DFT results

Task: estimate the r2SCAN result for Zn3CuLuCaAs4 (P3m1).
Answer: enthalpy of formation -0.76 eV atom⁻¹

Q: What does r²SCAN+rVV10 give for Ti2O6Te (P2_1/c)?
A: The enthalpy of formation is -2.57 eV atom⁻¹.

Q: What does r²SCAN+U give for In8Mn3CdO16 (P-4m2)?
A: The enthalpy of formation is -1.91 eV atom⁻¹.

Task: estimate the HSE06 result for YP3N6 (Fdd2).
Answer: enthalpy of formation -0.84 eV atom⁻¹

As measured, MoO3 (orthorhombic MoO3 type, Pnma) has a formation enthalpy of -180.3 kcal/mol (298 K).
Task: estimate the r²SCAN+U result for MoO3 (P6_3/mcm) (spin-unpolarized).
Answer: enthalpy of formation -1.88 eV atom⁻¹

Q: What does SCAN give for Rh2Bi2O7 (Fd-3m)?
A: The enthalpy of formation is -1.10 eV atom⁻¹.

Task: estimate the r²SCANh result for W3Lu2O12 (P-42_1m).
Answer: enthalpy of formation -2.80 eV atom⁻¹

Q: What does r2SCAN give for Ir7SnCuBi4Te3Se8 (R3)?
A: The enthalpy of formation is -0.33 eV atom⁻¹.

Q: What does r2SCAN give for ordered Sc1.5Al0.5B2N (R-3m)?
A: The enthalpy of formation is -1.19 eV atom⁻¹.

Task: estimate the r2SCAN result for LuVRh2SbAs (P-4m2).
Answer: enthalpy of formation -0.81 eV atom⁻¹

Q: What does r2SCAN give for MoAs (P-6m2)?
A: The enthalpy of formation is -0.28 eV atom⁻¹.

Q: What does r2SCAN give for Al3Cu12Si4 (I-43d)?
A: The enthalpy of formation is -0.02 eV atom⁻¹.

Q: What does HSE06 give for MgSnN2 (Pna21)?
A: The enthalpy of formation is -0.36 eV atom⁻¹.

Task: estimate the r2SCAN result for GaBiO3 (Cm).
Answer: enthalpy of formation -1.67 eV atom⁻¹

Task: estimate the r2SCAN result for C1b AgMgAs.
Answer: enthalpy of formation -0.39 eV atom⁻¹

When HfSi (Pnma) is measured, the formation enthalpy is -142.26 kJ/mol, or -0.73719 eV/atom.
Task: estimate the HSEsol result for HfSi (F-43m).
Answer: enthalpy of formation 0.57 eV atom⁻¹

Q: What does HSE06 give for WCs2OF6 (Cc)?
A: The enthalpy of formation is -2.84 eV atom⁻¹.

Q: What does r2SCAN give for KCaAu10 (Pmmm)?
A: The enthalpy of formation is -0.34 eV atom⁻¹.

Q: What does r2SCAN give for TaVRe (Imma)?
A: The enthalpy of formation is -0.33 eV atom⁻¹.

Experiment gives Sb2Se3 (Pnma) a formation enthalpy of -127.7 kJ/mol (298 K).
Q: What does r²SCAN+rVV10 give for Sb2Se3 (P21/m)?
A: The enthalpy of formation is -0.27 eV atom⁻¹.

Task: estimate the r2SCAN result for Pt6MgLi (Fm-3m).
Answer: enthalpy of formation -0.53 eV atom⁻¹

Q: What does r²SCAN+rVV10 give for Y4N3S (R-3m)?
A: The enthalpy of formation is -2.10 eV atom⁻¹.

Q: What does r²SCAN+rVV10 give for InSeO3Cl (Pnma)?
A: The enthalpy of formation is -1.28 eV atom⁻¹.

Task: estimate the r²SCAN+U result for GeW2O6 (Pbcn).
Answer: enthalpy of formation -1.93 eV atom⁻¹

Task: estimate the r²SCAN+rVV10 result for ordered Cs0.875Na0.125Pb (Pa-3).
Answer: enthalpy of formation -0.39 eV atom⁻¹

Q: What does PBEsol give for SnAuLi2 (F-43m)?
A: The enthalpy of formation is -0.55 eV atom⁻¹.

Task: estimate the r2SCAN result for cubic Mn7LaO12.
Answer: enthalpy of formation -2.32 eV atom⁻¹

In experiments on MgTe (phase not stated), the formation enthalpy is -209.3 kJ/mol, or -1.085 eV/atom (298.15 K).
Task: estimate the r²SCAN+rVV10 result for MgTe (R-3m).
Answer: enthalpy of formation -1.00 eV atom⁻¹

Q: What does vdW-DF-cx give for Y2SbTe4 (R-3m)?
A: The enthalpy of formation is -0.83 eV atom⁻¹.

Q: What does r²SCAN+rVV10 give for SbAsSe3 (C2)?
A: The enthalpy of formation is -0.19 eV atom⁻¹.

Task: estimate the r2SCAN result for Ti4SiC3 (R-3m).
Answer: enthalpy of formation -0.94 eV atom⁻¹

Task: estimate the HSE06 result for Re3V5Hf2Lu6B32 (Pm).
Answer: enthalpy of formation -0.79 eV atom⁻¹